Simulation summary

HSE06 gives a zirconium-on-titanium substitution in Rh6Ti2B [Fm-3m] (1 in 8) a density of states N(E) averaged over approximately EF ± 0.4 eV of 0.419 states/eV per atom.
r2SCAN predicts that neutral antisite lanthanum on the strontium sublattice in InLa2SrN [P4/mmm] (30-atom cell) has a density of states N(E) averaged over approximately EF ± 0.4 eV of 0.477 states/eV per atom.
HSE06 gives a nickel-on-ruthenium substitution in Al3CoRu2 [P-3m1] (1 in 12) a density of states N(E) averaged over approximately EF ± 0.4 eV of 0.261 states/eV per atom.
PBEsol gives MoBiO4 [Pnc2] (remark: doubtful: the average over energy may be far from the value at the Fermi level itself, and can even change the other way) a density of states N(E) averaged over approximately EF ± 0.4 eV of 0.347 states/eV per atom.
r2SCAN predicts that a copper-on-zinc substitution in Zn2RuSc2 [I4/mmm] (1 in 10) has a density of states N(E) averaged over approximately EF ± 0.4 eV of 0.297 states/eV per atom.
r²SCAN+D3(BJ) predicts that Nb14AlB13 [C2] has a density of states N(E) averaged over approximately EF ± 0.4 eV of 0.238 states/eV per atom.
HSE06 predicts that a mercury-on-aluminum substitution (4-fold site) in NbHf2Al4C6 [R-3m] (1 in 16) has a density of states N(E) averaged over approximately EF ± 0.4 eV of 0.157 states/eV per atom.
rev-vdW-DF2 gives MoReS4 [Pmmn] a density of states N(E) averaged over approximately EF ± 0.4 eV of 0.435 states/eV per atom.
PBEsol predicts that TaMoVO6 [P-42_1m] has a density of states N(E) averaged over approximately EF ± 0.4 eV of 0.328 states/eV per atom, a modulus of rigidity (Hill average) of 114.7 GPa, a Young's modulus (Voigt–Reuss–Hill average) of 300.1 GPa, an elastic modulus C11 of 346.0 GPa, an elastic modulus C12 of 254.9 GPa and an elastic modulus C13 of 183.0 GPa.
r2SCAN predicts that a neutral Si-on-Fe antisite (site 1 of 2) in LaFe2Si [R3m] (32-atom cell) has a density of states N(E) averaged over approximately EF ± 0.4 eV of 0.707 states/eV per atom, a spin polarisation near the Fermi level of -27.10 % and a highest spin magnetic moment among all atomic sites of 2.592 μB.
r²SCAN+rVV10 predicts that a neutral germanium vacancy in PdCoCaGe2 [I-4m2] (25-atom cell) has a density of states N(E) averaged over approximately EF ± 0.4 eV of 0.505 states/eV per atom, a spin polarisation near the Fermi level of -6.14 %, a net spin magnetization integrated over the cell of 6.141 μB and a highest spin magnetic moment among all atomic sites of 1.631 μB.
PBEsol predicts that a platinum-on-silver substitution (next to 11 Ag and 1 Al) in AlAg6 [C2/m] (1 in 24) has a density of states N(E) averaged over approximately EF ± 0.4 eV of 0.286 states/eV per atom.
vdW-DF-cx predicts that a neutral La vacancy in La2Rh3Co2B4 [Fmmm] (33-atom cell) has a density of states N(E) averaged over approximately EF ± 0.4 eV of 0.329 states/eV per atom.
GAM gives an yttrium-on-indium substitution in rock-salt indium phosphide (1 in 16) a density of states N(E) averaged over approximately EF ± 0.4 eV of 0.499 states/eV per atom.
r²SCAN+D3(BJ) predicts that TaZr2HfS8 [C2/m] has a density of states N(E) averaged over approximately EF ± 0.4 eV of 0.286 states/eV per atom.
r2SCAN predicts that WPt4 [I4/m] has a density of states N(E) averaged over approximately EF ± 0.4 eV of 0.782 states/eV per atom.
optPBE-vdW predicts that a tin-on-zirconium substitution (next to 3 C and 3 N) in Zr2Hf5C3N4 [Cm] (1 in 6) has a density of states N(E) averaged over approximately EF ± 0.4 eV of 0.255 states/eV per atom.
HSE06 predicts that Ta5Mo3 [P4/mmm] has a density of states N(E) averaged over approximately EF ± 0.4 eV of 0.793 states/eV per atom.
GFN1-xTB (tight binding) gives a phosphorus-on-silicon substitution (site 7 of 7) in silicon carbide [Cm] (14.3% P) a density of states N(E) averaged over approximately EF ± 0.4 eV of 0.088 states/eV per atom.
r2SCAN predicts that Cr3Mo2Ta3N4 [P4mm] has a density of states N(E) averaged over approximately EF ± 0.4 eV of 0.309 states/eV per atom, a spin polarisation near the Fermi level of 5.58 % and a highest spin magnetic moment among all atomic sites of 2.363 μB.
WC gives a zinc-on-indium substitution in GaIn2Mg6 [P-62m] (1 in 6) (remark: doubtful) a density of states N(E) averaged over approximately EF ± 0.4 eV of 0.311 states/eV per atom.
HSE06 gives an indium-on-silver substitution in Ag2Au2Sr [I4/mmm] (1 in 10) a density of states N(E) averaged over approximately EF ± 0.4 eV of 0.328 states/eV per atom.
HISS gives AlCo2Mo [Fm-3m] a density of states N(E) averaged over approximately EF ± 0.4 eV of 0.343 states/eV per atom, a spin polarisation near the Fermi level of 73.45 % and a highest spin magnetic moment among all atomic sites of 1.553 μB.
PBEsol predicts that a platinum-on-nickel substitution (site 3 of 3) in Ni3CoFe6 [P4mm] (8.33% Pt) has a density of states N(E) averaged over approximately EF ± 0.4 eV of 1.132 states/eV per atom, a spin polarisation near the Fermi level of -6.41 %, a net spin magnetization integrated over the cell of 70.22 μB and a highest spin magnetic moment among all atomic sites of 2.553 μB.